We ran r²SCAN ΔSCF on HSE06 geometries on an O atom (bonded to 3 Hf at 2.06 to 2.22 Å; 2.2 Å from the defect's centre; 2.2 Å into the amorphous HfO2 from the interface) at an O vacancy with added H (charge +1; 1.2 Å into the amorphous HfO2 from the interface) in a stack of amorphous HfO2 on amorphous SiO2 (remark: atoms' shifts narrowly missed their lab check; one small model of the interface) and found that its core-level O 1s binding-energy shift (relative to the mean line inside the amorphous HfO2 without the defect) is 0.48 eV. We ran PBEsol on r²SCAN+rVV10 geometries on zb-GaN (F-43m) (110) free-standing film of 10 cation layers (3 H$_2$O adsorbed per side per 57 Å², (2×2) surface unit cell, indices of the 4.5 × 4.5 × 4.5 Å bulk cell) (remark: the same calculation in r2SCAN+rVV10 missed its lab check) and found that its surface energy (mean of both faces, relative to the crystal and free H2O at 0 K) is 0.0 J/m² and its energy change from the bare film (per H2O taken up, negative if favorable) is -2.309 eV. When an ordered monolayer of the sulfonic acid C4H10O3S (R-SO3H → RSO3* + H*, R = butyl, H* on a surface anion) on clean rutile SnO$_2$(110) slab (3.11 molecules per square nanometre, with 2 in the computational cell) is calculated with BEEF-vdW on rev-vdW-DF2 geometries (remark: not checked against measurements; sensitive to the slab's thickness), the reaction energy per molecule (from the uncoated surface and the gas, negative if favourable) is -2.48 eV. We ran r²SCAN ΔSCF on an O atom (neighbours In at 2.14 Å (which has 5 O), In at 2.17 Å (6 O), Zn at 2.18 Å (5 O), In at 2.19 Å (6 O); 2.9 Å from the defect) at an O vacancy holding one H (charge +1; as H on metal; the missing O was bonded to 1 In and 2 Ga; nearest metals Ga at 1.7 Å, In at 2.7 Å, Ga at 2.9 Å, Ga at 3.0 Å and Zn at 3.1 Å) in amorphous multicomponent oxide with In, Ga and Zn cations in a mole ratio of 1:2:1 (remark: not checked against measurements; a learned potential made the glass; without the cell's charged background, about 0.2 eV higher per unit of positive charge) and found that its core-level O 1s binding-energy shift (relative to its element's mean in the defect-free film) is -0.92 eV. We ran PBEsol on Ruddlesden-Popper Ca5Ti4O13 (stress-free, space group Cmc21, the ideal Ruddlesden-Popper cell's axes a ≤ b) (remark: the same calculation in r2SCAN+rVV10 missed its lab check; the cell is polar, so this may be a frozen ferroelectric's response) and found that its soft-mode frequency along a is 42 cm-1, its soft-mode frequency along b is 42 cm-1, its soft-mode frequency along c is 204 cm-1, its soft-mode share of the ionic permittivity along a is 0.62, its soft-mode share of the ionic permittivity along b is 0.62 and its soft-mode share of the ionic permittivity along c is 0.28. When Hf on Al's site next to a vacancy of Al in α-Al2O3 in R-3c (charge 0, spin 1, about C1 symmetry, nucleus: Al with 6 O at 1.84 to 1.99 Å, 3.38 Å from the atom with the most spin) is calculated with PBEsol on HSE06 geometries, the quadrupole coupling eQVzz/h of ²⁷Al is -1.83 MHz and the net spin on the atom (in its Voronoi cell) is -0.003 electrons. We ran HSE06 on r²SCAN geometries on an O atom (bonded to 1 Ga and 2 Zn; 3.54 Å from the defect) at an O vacancy (charge 0; the missing O was bonded to 2 Ga and 1 Zn; nearest metals Ga at 1.5 Å, Ga at 1.6 Å, Zn at 2.4 Å, Ga at 3.3 Å and Zn at 3.5 Å) in amorphous multicomponent oxide with In, Ga and Zn cations in a mole ratio of 1:3:6 (remark: such values missed their lab check; a learned potential made the glass) and found that its quadrupole coupling C_Q of ¹⁷O is 4.69 MHz. We ran r²SCAN+rVV10 on a potassium interstitial (K$_\text{i}$) in rhombohedral antimony telluride in R$\bar{3}$m and found that its distance from the K atom to its nearest neighbour, Te (charge +1) is 3.12 Å. We ran RPBE//rev-vdW-DF2 on the elementary step Ni(CH$_2$CHCH$_2$)$_2$* → Ni(CH$_2$CHCH$_2$)* + CH$_2$CHCH$_2$* on NiSi(111) (Ni/Si termination) precovered with 5.2 I per nm² (1.16 nm² surface supercell) (remark: the layer rearranges into a higher form than its reference, and a lower one may exist; the saddle has no imaginary mode on a rigid slab; the surface itself rearranges; the reactant is unbound in this method, so this means little; the top lies below the separated reactants or products) and found that its activation barrier from the adsorbed reactant is -0.06 eV. When Ni(iPr-amd)2* → Ni(CH$_3$CH(CH$_3$)NC(CH$_3$)NC(CH$_3$)CH$_3$)(iPr-amd)* + H* on the mixed Al/Ni-terminated NiAl(110) surface bearing 7.3 CH$_3$ per nm² (1.64 nm² cell, iPr-amd: N,N'-diisopropylacetamidinate) is calculated with harmonic transition-state theory on optB88-vdW//rev-vdW-DF2 (remark: the same calculation in rev-vdW-DF2 missed its lab check on clean surfaces' barriers; may be too fast, as any rise to the separated fragments isn't counted), the log10 of the forward rate constant in s⁻¹ (200 °C) is -0.2, the log10 of the forward rate constant in s⁻¹ (300 °C) is 2.0, the log10 of the forward rate constant in s⁻¹ (400 °C) is 3.5 and the log10 of the reaction probability per collision from the gas (300 °C, if the layer doesn't block it) is -5.1. We ran HSE06 on P at the In site near the interface of pseudomorphic In$_{0.5}$Ga$_{0.5}$As on an InP(001) substrate (1.0 Å into InP from interface 1, local environment 2 As + 2 P) (remark: one site in one model; this method missed its lab check) and found that its effective correlation energy U (charge +1) is 0.16 eV and its effective correlation energy U (charge 0) is 0.62 eV. We ran r²SCAN on Si substituting for Ti at the coincidence interface of C54 TiSi$_2$(001) with N-terminated wurtzite AlN(000$\bar{1}$) (one antisite atom per 0.79 nm², matched at 4:9 surface cells, rotated by 0.1°, AlN strained by 2.5% and 1.9%, with a the shortest axis and c the longest) (remark: not checked against measurements; an idealized interface, with no sites tried inside the AlN; the fracture surfaces are metastable; may depend strongly on the coverage; the conductor would break within itself first; includes a transfer of charge that parted faces wouldn't have) and found that its free-surface segregation energy from a substitutional site in bulk TiSi2 (negative if bound) (antisite atom on the AlN fracture surface) is -6.86 eV. When an In atom (bonded to 5 O; 3.81 Å from the defect) at an O vacancy (charge 0; the missing O was bonded to 3 In and 1 Zn; nearest metals In at 1.7 Å, In at 2.2 Å, Zn at 2.3 Å, In at 2.7 Å and Zn at 3.4 Å) in amorphous In-Zn oxide (In:Zn = 2:1) is calculated with LAK on r²SCAN geometries (remark: such values missed their lab check, which had only other elements; a learned potential made the glass; it may ionize in a larger cell), the quadrupole coupling C_Q of ¹¹⁵In is -135 MHz. When thermal ALD of ZrSi2 on Si-terminated ZrSi2(021) (axes c < a < b) from Zr(CH3)2Cp2, then SiH4, then H2 (doses: 10 Pa for 2 s then 100 Pa for 10 s then 100 Pa for 10 s, with 5 s purges) is calculated with a mean-field microkinetic model on rev-vdW-DF2 (worse than guessing on published processes) (remark: this model missed its lab check; the model has no sink for the precursor's carbon, so any that stays limits growth; no growth of ZrSi2, with solid SiC favoured; that may be false, as this functional puts deposition too far uphill), the net Si growth per cycle (400 °C) is 0.015 atoms/nm² and the net Zr growth per cycle (400 °C) is 0.0076 atoms/nm². We ran r²SCAN on ruthenium replacing silicon at the Shockley partial of 90° character in Si (silicon) in Fd$\bar{3}$m (Burgers vector 1/6⟨112⟩, line along ⟨110⟩, glide plane (111), core structure: glide set, with the double-period reconstruction, one defect per 15.4 Å of line) (remark: this method missed its lab check) and found that its binding energy to the dislocation (positive if they attract, Fermi level 0.07 eV above the valence band) is 0.21 eV and its binding energy to the dislocation (positive if they attract, Fermi level 0.59 eV above the valence band) is 0.45 eV. When the reaction Si-O + NH3 → Si-NH2 + H-O of one molecule with one Si-O bond in amorphous Y2Si2O7 (at one 1.64 Å bond picked as typical, with the attacked Si bonded to 4 O, and the leaving O to 1 Si and 2 Y at angles of 121° and 128° to the bond) is calculated with r²SCAN+rVV10 (remark: barely checked against measurements; a learned potential made the glass; other bonds change too; probably about 0.2 eV too low, to judge by coupled cluster on molecules; the search is unsure in glasses with a metal; the highest of 4 saddles; the H passes by way of another atom; includes the molecule's move from another atom, where it may react more easily; a higher saddle may lie on the way), the activation barrier (from the molecule's lowest state beside the bond) is 2.36 eV.